ωB97M-V//ωB97X-D3(BJ) run on the gas-phase dissociation Cu(OH)(dmap)⁺ → Cu(OH) + dmap⁺ (rearranged), dmap: 1-dimethylamino-2-propoxo (remark: not checked against measurements; a ground state's spin is unsure; the ion is at best metastable) finished: energy of dissociation at 0 K = -0.23 eV
HSE06 run on interstitial O in a stack of amorphous HfO2 between Ti3AlC(001) electrodes, 1.2 Å from the electrode's outer plane at interface 1, 7.2×10¹³ per cm² (remark: one site in one model; run without spin) finished: number of electrons transferred from the defect to the electrode (Bader) = -1.10, Bader charge of the O atom = -1.53 e
r2SCAN on r2SCAN+rVV10 geometries run on gaseous triethylborane (BEt3), B atom (bonded to 3 C), isolated gas-phase molecule finished: ground-state partial charge on B from Bader analysis = 1.98 e, Q_Bader of B (final state, incl. core-hole charge) = 0.13 e
RPBE//r2SCAN+rVV10 run on a-AlF3, reaction Al(C2H5)* + 2 F* → Al vacancy + AlF2(C2H5)(g) at a top Al atom (originally bonded to 5 F), periodic surface cell, 1.39 nm² in area (remark: not checked against measurements; one site of one small amorphous model) finished: E_des of the etch product = 2.22 eV
r2SCAN run on Si dangling bond back-bonded to three Si atoms near the HfO2/Si(001) interface, 0.6 Å into the Si from interface 1, the upper (001) face of Si against HfO2, total charge 0, reaction: Si• + H2O → Si-OH + H (remark: one path at one site in one model; the released atom ends up bonded, not free; an end point may not be fully relaxed; not checked against measurements) finished: EIS − E(DB⁰) − E(H2O, gas) = -0.24 eV, final-state energy on the reaction path, measured from the unreacted neutral dangling bond and isolated H2O = 0.03 eV
r2SCAN with HSE06 band edges run on rutile TiO2, lithium interstitial defect, at the chemical-potential limit giving the lowest formation energy, Δμ(Li) = -1.84 eV (elemental reference) (remark: a lower state may be missing; not checked against measurements) finished: defect formation energy at the valence band maximum (q = +1) = -2.46 eV, E_form (EF at midgap) = -0.77 eV
PBE0-D3(BJ)/SMD//B3LYP-D4 run on reaction in which water, assisted by HF, cleaves the Ge–F bond of [GeF4-F]⁻ in aqueous solution, microsolvated by 3 extra waters, 1 mol/L etchant, associative route (remark: this method missed its lab check) finished: ΔG of the reactant complex vs. separated reactants (25 °C) = 26.1 kJ/mol, Gibbs free energy change at 25 °C from the separated reactants to transition state 1 (Ge-O bond-forming step) = 34.5 kJ/mol, ΔG(INT) vs. separated reactants (adduct, 25 °C) = -12.6 kJ/mol, Gibbs free energy of TS2 (Ge–F bond cleavage with 4 H transfers) relative to the separated reactants at 25 °C = 44.1 kJ/mol, ΔG of the product complex vs. separated reactants (25 °C) = 25.3 kJ/mol
r2SCAN ΔSCF on r2SCAN+rVV10 geometries run on (101) surface of α-cristobalite SiO2 with a single-silanol density of 4.9 nm⁻², N atom (in C6H18HfN3; bonded to 2 H and Hf; accepting an H bond from O) of the adsorbed product of the step O-Hf(NEtMe)3* + NH3 → O-Hf(NH2)(NEtMe)2* + HNEtMe (earlier: Hf(NEtMe)4 binds at O-H and loses NEtMe as HNEtMe), adsorption density 0.61 nm⁻² (remark: its lab check passed, but had no case like this; the product may have lower forms) finished: N 1s XPS binding energy referred to the vacuum level of the surface before adsorption and calibrated to a single measured peak = 403.44 eV
HSE06 run on hcp Sr (space group P63/mmc), r2SCAN structure finished: areal ballistic conductance for transport normal to the (0001) plane = 0.317 ×10¹⁵ S/m², areal ballistic conductance for transport normal to the (10-10) plane = 0.219 ×10¹⁵ S/m², areal ballistic conductance for transport normal to the (11-20) plane = 0.226 ×10¹⁵ S/m², areal ballistic conductance for transport normal to the (10-11) plane = 0.261 ×10¹⁵ S/m²
ωB97M-V//PBE0-D3(BJ) run on the gas-phase reaction GaH2(vinyl) → GaH + C2H4 (remark: not checked against measurements) finished: one-step enthalpic barrier at 298 K = 260.0 kJ/mol, activation Gibbs energy ΔG‡ at 298 K and 1 bar for a single step = 258 kJ/mol, activation Gibbs energy ΔG‡ at 500 K and 1 bar for a single step = 257 kJ/mol, activation Gibbs energy ΔG‡ at 700 K and 1 bar for a single step = 257 kJ/mol
PBEsol run on transgranular (lattice) diffusion of B in fcc Rh (remark: the same calculation in r2SCAN missed its lab check) finished: migration barrier of the interstitial B = 2.31 eV
r2SCAN+rVV10 run on metal-ferroelectric-metal stack of (001)-oriented P4mm PbTiO3 and Pt(001) electrodes at zero bias, 17 cation planes thick, ending in TiO2, fcc Pt strained to fit the film, abrupt single-domain model, with Zr in place of all the outermost cations at its top interface, polarized toward the top interface, planes counted from the interface that the polarization points away from (remark: not checked against measurements) finished: layer-resolved density of states at EF for cation layer 13 = 7.1e-05 per eV per cation, layer-resolved density of states at EF for cation layer 14 = 0.00035 per eV per cation, layer-resolved density of states at EF for cation layer 15 = 0.0036 per eV per cation, layer-resolved density of states at EF for cation layer 16 = 0.010 per eV per cation, layer-resolved density of states at EF for cation layer 17 = 0.056 per eV per cation